At the r2SCAN+rVV10 level, ZrO₂:Si (P21/c monoclinic, Si on 6.25% of cation sites) with the dopants filling neighbouring cation layers in turn, the layers normal to the b axis of the polar phase (σ = 0, Zr₃₀Si₂O₆₄ supercell) (remark: not checked against measurements; the monoclinic phase is strongly distorted) shows a mean optical permittivity of 4.77.

According to r2SCAN+rVV10, HF on Si(100)(2×1) with a single NH₂ and a single H on each dimer, the NH₂ groups aligned on one side of the row (adsorbed without dissociation, 0.85/nm²) (remark: not checked against measurements) has an adsorption energy (negative if bound) of -0.79 eV.

According to r2SCAN meta-GGA, a Zn atom (neighbours O at 1.96, 2.00, 2.06 and 2.22 Å; H at 1.74 Å; nearest metal In at 2.86 Å; 1.74 Å from the defect) at an O vacancy holding one H (charge -1; as H on metal; the missing O was bonded to 2 Ga and 1 Zn; nearest metals Zn at 1.4 Å, Ga at 1.4 Å, Ga at 2.0 Å, Zn at 3.4 Å and Zn at 3.7 Å) in a-InGaZnO₄ (cooling rate 3 K/ps) (remark: not checked against measurements; a learned potential made the glass; it may ionize in a larger cell; metals trap two of the electrons, and in HSE06 such forms are almost never as stable as charge +1; without the cell's charged background, about 0.2 eV higher per unit of positive charge; with the core hole its sign may differ) has an initial-state Zn 1s binding-energy shift (relative to its element's mean in the defect-free film) of -0.14 eV and an initial-state Zn 1s binding-energy shift (relative to the same atom without the defect) of -0.29 eV.

According to transition-state theory on rev-vdW-DF2//r2SCAN+rVV10, the reaction O-H* + MoO2Cl2 → O-MoO2Cl* + HCl at a full inhibitor layer of trimethoxy(phenyl)silane (bound by SiPh(OMe)3 + H* → SiC8H11O2* + CH4O; 2.1 per nm²), less one molecule per cell, on amorphous SiO₂ surface with an OH density of 4.1 nm⁻² (1.45 nm² slab cell, gas phase at 10 Pa) (remark: not checked against measurements; one patch of a glass that a learned potential made; the reference layer relaxed to a lower form; the slab has a lower form; with estimated vibrations) has a log10 of the net rate per site in s⁻¹, ignoring competing reactions (250 °C) of -0.4, a log10 of the net rate per site in s⁻¹, ignoring competing reactions (400 °C) of -0.5 and a log10 of the net rate per site in s⁻¹, ignoring competing reactions (550 °C) of -0.5.